Simulation summary

Compound	Symmetry	Method	Result
Hf2ZrNi3PdAs4	Pm	r2SCAN meta-GGA	volume per atom 16.6 Å^3/atom
lithium manganese plutonium oxide LiMnPuO6	P-31c	r2SCAN+U	occupation n_3d per Mn atom 4.8; DOS-weighted average of E − E_VBM over occupied Mn 3d states -3.87 eV; occupation n_6d per Pu atom 1.5; DOS-weighted average of E − E_VBM over occupied Pu 6d states -3.85 eV; occupation n_5f per Pu atom 4.7; DOS-weighted average of E − E_VBM over occupied Pu 5f states -2.06 eV
Sc6Ni2Al intermetallic	Immm	r2SCAN meta-GGA	N(E_F) 0.79 per eV per atom
actinium iron thorium nitride AcFeTh2N5	I4/mcm	r2SCAN meta-GGA	minimum iron–nitrogen bond distance d_min 1.86 Å; minimum thorium–nitrogen bond distance d_min 2.38 Å; minimum actinium–nitrogen bond distance d_min 2.85 Å